Computed values

We ran PBE+D3 on the (11-20) surface of rhombohedral CsGeBr3 (R3m) (12.0 Å film) (remark: doubtful: it includes the strain energy of another functional's geometry) and found that its surface energy γ is 0.18 J/m². When vacancy-ordered double perovskite Rb2SnCl6 (Fm-3m) is calculated with PBE, the bulk modulus B<sub>0</sub> is 10 GPa. We ran PBEsol on the (001) face of monoclinic GeSiO<sub>4</sub> (P2<sub>1</sub>/c, no. 14) (9.4 Å thick layer) and found that its ionization potential (IP) is 7.18 eV. When a sheet of WSeTe (R3m) (3 layers) is calculated with PBE+D3(BJ) (remark: doubtful), the ionization potential (IP) is 5.24 eV. When the (111) face of cubic Ni (Fm-3m, no. 225) (10.2 Å thick layer) is calculated with r2SCAN, the net spin moment is 0.76 μB per atom. We ran PBEsol on the (101) surface of Bi2O2Te (I4/mmm) (7.6 Å film) and found that its ionization potential (IP) is 4.14 eV. We ran PBEsol on CdHgSeTe (P3m1) and found that its a-axis length is 4.461 Å and its unit cell dimension c is 7.300 Å. When monoclinic Ga<sub>3</sub>Al<sub>5</sub>In<sub>2</sub>Sb<sub>10</sub> (Pm, no. 6) is calculated with PBEsol, the average volume per atom is 30.1 Å^3/atom. When a two-dimensional structure of monoclinic Ga<sub>3</sub>InSe<sub>4</sub> (Cm, no. 8) (2-layer slab) is calculated with PET-OMat-S+D3(BJ) (machine-learned potential), the cleaving energy is 0.31 J/m². When monoclinic SnTiNa<sub>4</sub>O<sub>6</sub> (C2, no. 5) is calculated with PBEsol (remark: doubtful), the hole effective mass (harmonic mean over directions) is 3.266 m0. When the (11-20) face of rhombohedral ZnMg<sub>3</sub>O<sub>4</sub> (R-3m, no. 166) (7.6 Å thick layer) is calculated with PBEsol (remark: doubtful: it includes the strain energy of another functional's geometry), the surface energy γ is 2.13 J/m². When a thin (10-10)-oriented layer of ZnTe (around 11 Å in thickness) is calculated with HSE06@PBE, the calculated band gap is 2.56 eV. We ran PBE on monoclinic TiCoLi<sub>2</sub>O<sub>4</sub> (C2/m, no. 12) and found that its highest spin moment of any atom is 2.468 μ_B. When the (001) surface of ZrTiO4 (P21) (10.3 Å film) is calculated with HSE06, the electron affinity χ is 1.37 eV. We ran PBE on the (100) face of t-HfO<sub>2</sub> (14.2 Å thick layer) and found that its electron affinity χ is 1.85 eV. In experiments on HfO2 (phase not stated), the electron affinity is 2.5 eV. When a two-dimensional structure of beta-GaSe (2-layer slab) is calculated with PBE+D3(BJ), the mean nearest-neighbour distance is 2.462 Å, the thickness between the outermost atoms is 12.80 Å and the average spacing between adjacent layers is 7.989 Å. When monoclinic Al<sub>3</sub>Cu (C2/m, no. 12) is calculated with PBEsol, the a-axis length is 9.009 Å, the unit-cell parameter b is 2.798 Å and the unit cell dimension c is 4.766 Å. We ran HSE06@PBE on a two-dimensional structure of monoclinic Sn<sub>3</sub>Ge<sub>5</sub>S<sub>3</sub>Se<sub>5</sub> (Pm, no. 6) (1-layer) (remark: doubtful) and found that its electron affinity χ is 3.71 eV. When a neutral H interstitial in hexagonal LaCl3 (P63/m) (24-atom cell) is calculated with PBE, the greatest distance moved by any host atom is 0.272 Å. We ran PBE on rhombohedral Ti<sub>2</sub>CN (R-3m, no. 166) and found that its enthalpy of formation is -1.35 eV atom⁻¹. We ran PBE on the neutral point defect v<sub>In</sub> in rhombohedral AlGa<sub>2</sub>InAs<sub>4</sub> (R3m, no. 160) (supercell size: 32 atoms) and found that its calculated occupied-unoccupied gap is 0.000 eV. We ran PBEsol on tetragonal Bi<sub>2</sub>MgO<sub>6</sub> (P4<sub>2</sub>/mnm, no. 136) and found that its c<sub>44</sub> is 63.17 GPa and its Voigt-Reuss-Hill Poisson ratio ν<sub>VRH</sub> is 0.295. We ran LDA on a two-dimensional structure of rhombohedral BiSbSe<sub>3</sub> (R3m, no. 160) (1-layer) and found that its ionization potential (IP) is 5.77 eV. When the (110) face of D03 GaFe<sub>3</sub> (Fm-3m, no. 225) (8.0 Å thick layer) is calculated with LDA, the work function is 5.05 eV. When the neutral point defect v<sub>C</sub> in trigonal Ge<sub>5</sub>C (P3m1, no. 156) (supercell size: 24 atoms) is calculated with PBEsol, the average DOS within approximately ±0.4 eV of the Fermi level is 0.229 states/eV per atom. When monoclinic GaZn<sub>3</sub>BN<sub>4</sub> (Cc, no. 9) is calculated with PET-OMAD-S+D3(BJ) (machine-learned potential), the θ<sub>D</sub> from elastic constants is 353.8 K. We ran LDA on a sheet of O1-NiO2 (P-3m1) (1 layer) and found that its enthalpy of formation is -0.90 eV atom⁻¹. We ran LDA on the (11-20) face of WC-type MoN (P-6m2, no. 187) (8.5 Å thick layer) (remark: doubtful: it includes the strain energy of another functional's geometry) and found that its surface energy γ is 2.45 J/m². When the (010) face of monoclinic In<sub>3</sub>AlSc<sub>2</sub>N<sub>6</sub> (C2/m, no. 12) (9.5 Å thick layer) is calculated with r2SCAN (remark: doubtful: it includes the strain energy of another functional's geometry), the surface energy γ is 2.00 J/m². We ran WC on Cl substituting for O in nitratine (NaNO3) (R-3c) (16.7% Cl) (remark: doubtful) and found that its net spin magnetisation per cell is 0.142 μ_B and its highest spin moment of any atom is 0.023 μ_B. When the (11-20) surface of wurtzite ZnS (P63mc) (3.8 Å film) is calculated with PBE, the electron affinity χ is 2.88 eV. As measured, ZnS (zincblende, F-43m) has an electron affinity of 3.9 eV. When In2GaAs2Sb (P-3m1) (under -0.8% of biaxial strain in the (0001) plane (on the ordered crystal's own axes)) is calculated with PBE, the a-axis length is 3.965 Å and the unit cell dimension c is 10.52 Å.